First-principles data

formula, space group, system, functional, remark, formation energy [eV]
InGa3O6, P-1, "neutral O vacancy, site 2i at 0.3 0.68 0.6, O-rich", r²SCAN, -, 4.40
Sr2NF, Fd-3m, "neutral Sr vacancy defect, Sr-rich limit", r²SCAN, -, 4.03
LiPbP3O9, P-1, "neutral O vacancy defect, Wyckoff 2i, x = 0.43, y = 0.43, z = 0.84, oxygen-rich growth", r²SCAN, -, 4.08
BaCuTe2O7, Ama2, "neutral Te vacancy defect, 4b lattice site, (x, y, z) = (0.25, 0.43, 0.24), Te-rich chemical potential limit", r²SCAN, -, 5.67
Y3Ni4B4C3, I4/mmm, "neutral Y vacancy defect, lattice site 2a (0 0 0), μ_Y at the Y-rich limit", r²SCAN, -, 4.63
ZnGeAs2, P-4m2, "neutral Ge vacancy defect, Ge-rich limit", r²SCAN, ends as As on Ge's site beside a vacancy of As, 1.78
S phase (MgCuAl2), -, "neutral Al vacancy defect, Al-rich limit", r²SCAN, -, 1.63
Ba3NiIr2O9, P63/mmc, "neutral O vacancy, site 12k at 0.17 0.34 0.58, O-rich", r2SCAN+U, -, 3.01
LaPt2Si2, P4/nmm, "neutral La vacancy defect, La-rich limit", r²SCAN, -, 4.80
YbBi2, Cmcm, "neutral Bi vacancy defect, 4c position, (x, y, z) = (0, 0.74, 0.25), bismuth-rich environment", r2SCAN+rVV10, -, 0.82
fluor-topaz (Al2SiO4F2), -, "neutral Al vacancy defect, Al-rich limit", r²SCAN, -, 15.38
monoclinic Gd2SiO5, -, "neutral Gd vacancy defect, Wyckoff 4e, x = 0.03, y = 0.12, z = 0.23, gadolinium-rich growth conditions", r²SCAN, -, 13.85
Gd3GaO6, Cmc21, "neutral Ga vacancy defect, Ga-rich limit", r²SCAN, -, 8.35
Sr4MnTiO8, Cmmm, "neutral O vacancy defect, Wyckoff position 8o (0.25, 0, 0.25), under O-rich conditions", r2SCAN+U, -, 3.67
Nb2Pt3, Immm, "neutral Nb vacancy, Nb-rich", r²SCAN, -, 2.78
Ti5Si4, Pnma, "neutral Ti vacancy defect, 8d (0.16, 0.63, 0.83), Ti-rich chemical potentials", r²SCAN, -, 2.94
beta-Li3TaO4, -, "neutral O vacancy defect, 8f site at (0.17, 0.38, 0.86), O-rich conditions", r²SCAN, -, 6.55
Mn4GaGeC2, P-6m2, "neutral Mn vacancy, site 2g at 0 0 0.34, Mn-rich", r²SCAN, -, 1.57
Ga8BiAs7, F-43m, "neutral As vacancy defect, at (0.0, 0.25, 0.25), Wyckoff 24g, in the As-rich regime", r²SCAN, -, 2.95
WO3, Pbcn, "neutral W vacancy defect, W-rich limit", r²SCAN, -, 13.73
Zn3P2S8, P-4n2, "neutral P vacancy defect, P-rich limit", r²SCAN, ends as S on P's site beside a vacancy of S, 3.29
IrVO5, C2/c, "neutral V vacancy, V-rich", r²SCAN, -, 10.93
CH7CuN9, C2/c, "neutral H vacancy defect, 8f site at (0.19, 0.14, 0.37), H-rich conditions", r2SCAN+rVV10, -, 2.43
V2Ru3Zn, P4/mmm, "neutral Ru vacancy defect, 1c position, (x, y, z) = (0.5, 0.5, 0), ruthenium-rich environment", r²SCAN, -, 1.93